Simulation summary

With r²SCAN+SOC, we obtain for Pb substituting for Mg in Ba2MgAu (space group R3m) (1 in 7) an electronic density of states near the Fermi level (within about 0.4 eV) of 0.895 states/eV per atom. Calculations on the point defect As<sub>S</sub> in ordered ZnS<sub>0.5</sub>Se<sub>0.25</sub>Te<sub>0.25</sub> (space group P-4m2) (1 in 8) with rev-vdW-DF2 (remark: doubtful: it includes the strain energy of another functional's geometry) yield a ΔE<sub>sub</sub> of 2.15 eV. Calculations on the neutral point defect Bi<sub>i</sub> in Bi<sub>3</sub>Pd<sub>2</sub>Ba (space group R-3m) (24-atom cell) with HSE06 yield an electronic density of states near the Fermi level (within about 0.4 eV) of 0.265 states/eV per atom. With LDA, we obtain for Ga<sub>2</sub>V<sub>5</sub>Si (space group Fmmm) an electronic density of states near the Fermi level (within about 0.4 eV) of 0.636 states/eV per atom. With r2SCAN, we obtain for the (010) surface of Sr2CaAu (space group Pnma) (15.5 Å film) a calculated energy gap of 0.00 eV. With r2SCAN, we obtain for Pb<sub>7</sub>S<sub>6</sub>Se (space group R-3) a lattice constant a of 11.23 Å and a length of lattice vector c of 10.41 Å. With PBEsol, we obtain for the point defect Ga<sub>Zn</sub> (site 1 of 3) in Zn<sub>3</sub>Hg<sub>2</sub>CdS<sub>6</sub> (space group P3m1) (1 in 12) a ΔE<sub>sub</sub> of 0.85 eV. With r²SCAN+rVV10, we obtain for the point defect Ga<sub>Co</sub> in CoCa<sub>2</sub>C<sub>2</sub>N<sub>2</sub> (space group Ibam) (1 in 4) an electronic density of states near the Fermi level (within about 0.4 eV) of 0.220 states/eV per atom. With PBEsol, we obtain for Cu<sub>5</sub>Mg (space group C2/m) a ΔE<sub>f</sub> of -0.02 eV per atom. Calculations on ordered Cd<sub>0.25</sub>Zn<sub>0.75</sub>S<sub>0.75</sub>Se<sub>0.25</sub> (space group Cm) with Stillinger-Weber (force field) (remark: without LO-TO splitting) yield a top zone-centre optical mode of 449 1/cm. With r2SCAN, we obtain for VRh3 (space group Pm-3m) a ΔE<sub>f</sub> of -0.42 eV per atom. With LDA, we obtain for the point defect As<sub>Sb</sub> in Au<sub>3</sub>Sb<sub>2</sub> (space group Ibam) (1 in 12) (remark: doubtful: it includes the strain energy of another functional's geometry) a ΔE<sub>sub</sub> of 0.49 eV. Calculations on ordered Cs<sub>0.5</sub>K<sub>0.5</sub>ZnAs (space group P-3m1) with PBEsol yield a calculated smallest valence-to-conduction band gap at the same k-point of 0.378 eV. With r²SCAN+SOC, we obtain for the point defect Zn<sub>Sn</sub> in NiAs-type SnPt (space group P6<sub>3</sub>/mmc) (1 in 24) an electronic density of states near the Fermi level (within about 0.4 eV) of 0.341 states/eV per atom. With MS-PBEl, we obtain for the point defect Ga<sub>B</sub> in ytterbium diboride (space group P6/mmm) (1 in 36) (remark: doubtful) an electronic density of states near the Fermi level (within about 0.4 eV) of 0.321 states/eV per atom. With r²SCAN+SOC, we obtain for an α-thorium chloride(0 0 1) slab (12.8 Å film) a surface energy per unit area of 0.27 J m-2. With DD-r²SCANH, we obtain for the neutral point defect Si<sub>Ti</sub> (site 1 of 2) in Ti<sub>2</sub>HfSiO<sub>8</sub> (space group Imm2) (48-atom cell) a calculated largest spacing between adjacent energy levels near the Fermi level of 3.727 eV and a calculated HOMO-LUMO gap of 3.727 eV. With r2SCAN, we obtain for a GaPtLa<sub>2</sub>(0 1 0) slab (space group P2<sub>1</sub>/m) (6.5 Å film) an E<sub>vac</sub> − E<sub>F</sub> of 3.12 eV. Calculations on WNb<sub>2</sub>SiGe (space group Pmc2<sub>1</sub>) with MACE-MPA-0 (machine-learned potential) yield a transverse acoustic velocity v<sub>T</sub> in polycrystalline form of 3.132 km/s and an elastic Debye temperature θ<sub>D</sub> of 417.2 K. Calculations on the neutral point defect v<sub>Sb</sub> (next to 1 Al and 3 In) in Al<sub>2</sub>In<sub>5</sub>As<sub>4</sub>Sb<sub>3</sub> (space group Cm) (28-atom cell, from the pure elements) with MACE-MPA-0 (machine-learned potential) yield a defect formation energy of 1.87 eV. Calculations on BaZnTiSe4 (space group P4/nbm) with r2SCAN yield a calculated smallest valence-to-conduction band gap at the same k-point of 2.328 eV. With SOGGA, we obtain for a Zn<sub>2</sub>Ca<sub>3</sub>Si<sub>4</sub>(0 1 0) slab (space group C2/m) (6.1 Å film) (remark: doubtful: the cell's symmetry or starting geometry may have kept it from a lower structure) an E<sub>vac</sub> − E<sub>F</sub> of 3.75 eV. With HSE06, we obtain for the point defect Er<sub>Ti</sub> in tetragonal lead(II) titanate (space group P4mm) (1 in 8) (remark: doubtful) a calculated largest spacing between adjacent energy levels near the Fermi level of 3.017 eV, a net magnetic moment of the simulation cell (spin only) of 3.5 μB and a largest atomic spin magnetic moment of 2.956 μB. Calculations on the (10-10) surface of MgSc2Hf (space group R-3m) (3.7 Å film) with HSE06 (remark: doubtful: a label or description may not fit the structure that was computed) yield an E<sub>vac</sub> − E<sub>F</sub> of 3.51 eV.